Formula & Space group & Method & 3d-projected electron count per Co site in the occupied bands & Barycentre of the filled part of the Co 3d band referenced to the Fermi energy [eV] & 3d-projected electron count per Ni site in the occupied bands & Barycentre of the filled part of the Ni 3d band referenced to the Fermi energy [eV] & 4d-projected electron count per Pd site in the occupied bands & Barycentre of the filled part of the Pd 4d band referenced to the Fermi energy [eV] \\
\hline
CoNiPd$_{2}$ & P4/mmm, No. 123 & r2SCAN & 7.6 & -2.92 & 8.8 & -1.80 & 9.3 & -3.33 \\